Calculations on ZrNb2C3 (zirconium niobium carbide) (space group P-3m1) with DFT-r2SCAN yield a mass density of 7.34 g cm⁻³, a formation energy with respect to competing phases of 5 meV/atom, a cohesion energy of 7.68 eV per atom and a density of states at the Fermi level of 0.27 per eV per atom.

With DFT-r2SCAN, we obtain for the W-Mo-Cr compound W15Mo16Cr (space group F-43m) a mass density of 14.42 g cm⁻³, a formation energy with respect to competing phases of 24 meV/atom, a cohesion energy of 6.64 eV per atom and a density of states at the Fermi level of 0.40 per eV per atom.

With DFT-r2SCAN, we obtain for Al72O71N24S (space group Cm) a mass density of 3.73 g cm⁻³, a formation energy with respect to competing phases of 73 meV/atom and a cohesion energy of 6.18 eV per atom.

Calculations on La2TiO5 (lanthanum titanium oxide) (space group Pnma) with DFT-r2SCAN yield a mass density of 5.44 g cm⁻³, a formation energy with respect to competing phases of -24 meV/atom and a cohesion energy of 7.02 eV per atom. Measurements on it find a density of 5500 kg/m³.